First-principles data

1. breakdown of CH3N(CH3)CHC already adsorbed on Al/Ni-terminated NiAl(110) into N(CH3)2* and CHC*: harmonic transition-state theory on optB88-vdW//rev-vdW-DF2 (remark: the same calculation in rev-vdW-DF2 missed its lab check on barriers) log10 of the forward rate coefficient in s⁻¹ at 200 °C 3.3, log10 of the forward rate coefficient in s⁻¹ at 300 °C 5.2, log10 of the forward rate coefficient in s⁻¹ at 400 °C 6.6, log₁₀(k_−1/s⁻¹), reverse step, per site with θ = 1 for each reacting adsorbate, T = 300 °C 7.5
2. reaction Al(CH3)2(Cp)* → Al(CH3)2* + (Cp)* on Al-terminated RuAl(100): harmonic transition-state theory on r²SCAN+rVV10//rev-vdW-DF2 (remark: the same calculation in rev-vdW-DF2 missed its lab check on barriers) log10 of the forward rate coefficient in s⁻¹ at 200 °C 11.8, log10 of the forward rate coefficient in s⁻¹ at 300 °C 12.2, log10 of the forward rate coefficient in s⁻¹ at 400 °C 12.4, log₁₀(k_−1/s⁻¹), reverse step, per site with θ = 1 for each reacting adsorbate, T = 300 °C 11.7, log10 of the reaction probability per gas-surface collision at 300 °C 0.0